r2SCAN+U fit to orders run on CrF2 in No. 2, transition: Néel finished: paramagnetic Curie temperature θp by total-energy mapping of magnetic orders = -1000 K
r2SCAN+U fit to orders run on K2Co2O5 in No. 15, transition: Néel finished: paramagnetic Curie temperature θp by total-energy mapping of magnetic orders = -1953 K, spin-wave bandwidth from exchange constants fitted to magnetic orderings = 192 meV, spin-wave speed c from a spin model fitted to the energies of magnetic orderings = 67.9 km s⁻¹
r2SCAN+U+rVV10 fit to orders run on Ag3FeCl6 in No. 146, transition: Néel finished: paramagnetic Curie temperature θp by total-energy mapping of magnetic orders = -92 K
r2SCAN+U fit to orders run on VClF2 in No. 9, transition: Curie finished: paramagnetic Curie temperature θp by total-energy mapping of magnetic orders = 83 K, spin-wave bandwidth from exchange constants fitted to magnetic orderings = 43 meV, spin-wave stiffness constant from a fit to the energies of magnetic configurations = 37 meV Å²
PBE+U fit to orders run on V2O3F in No. 38, transition: Curie finished: paramagnetic Curie temperature θp by total-energy mapping of magnetic orders = 134 K; vs experiment: V2O3F (rutile, P42/mnm): Curie-Weiss temperature = -70 K
r2SCAN+U+rVV10 fit to orders run on KYCo2O5 in No. 123 finished: paramagnetic Curie temperature θp by total-energy mapping of magnetic orders = -1555 K
r2SCAN+U fit to orders run on BaFe2O4 in P-62c, transition: Néel finished: paramagnetic Curie temperature θp by total-energy mapping of magnetic orders = -1456 K, spin-wave bandwidth from exchange constants fitted to magnetic orderings = 145 meV, spin-wave speed c from a spin model fitted to the energies of magnetic orderings = 46.7 km s⁻¹
r2SCAN+U fit to orders run on ilmenite-type MnVO3 in No. 2, transition: Néel finished: paramagnetic Curie temperature θp by total-energy mapping of magnetic orders = -55 K; vs experiment: Curie-Weiss temperature = -430 K (MnVO3 I, triclinic distorted ilmenite, dc susceptibility)
r2SCAN+U fit to orders run on MoF3 in No. 221, transition: Néel finished: paramagnetic Curie temperature θp by total-energy mapping of magnetic orders = -362 K, spin-wave bandwidth from exchange constants fitted to magnetic orderings = 61 meV, spin-wave speed c from a spin model fitted to the energies of magnetic orderings = 21.8 km s⁻¹
r2SCAN fit to orders run on Zn3FeSe3S in No. 25, transition: Néel finished: paramagnetic Curie temperature θp by total-energy mapping of magnetic orders = -687 K, spin-wave bandwidth from exchange constants fitted to magnetic orderings = 158 meV, spin-wave speed c from a spin model fitted to the energies of magnetic orderings = 53.1 km s⁻¹
r2SCAN+U fit to orders run on Sr3CrO5 in No. 123, transition: Néel finished: paramagnetic Curie temperature θp by total-energy mapping of magnetic orders = -140 K
r2SCAN+U fit to orders run on MgMnO3 in No. 161, transition: Curie finished: paramagnetic Curie temperature θp by total-energy mapping of magnetic orders = 137 K, spin-wave bandwidth from exchange constants fitted to magnetic orderings = 44 meV, spin-wave stiffness constant from a fit to the energies of magnetic configurations = 61 meV Å²; vs experiment: MgMnO3 (ilmenite, R-3): Curie-Weiss temperature = -36 K (dc susceptibility)